Within DFT-HSE06, diffusion of interstitial Sn in monoclinic hafnium dioxide (q=+4) (remark: this method missed its lab check) is found to have a diffusion barrier in the (-1 0 2) plane of 2.49 eV.
Within r2SCAN on a learned potential's paths, H diffusion via vacancies in monoclinic PrHF10B2 in P21/m (ion charge: 1, path: the easiest) is found to have an Em of 1.42 eV.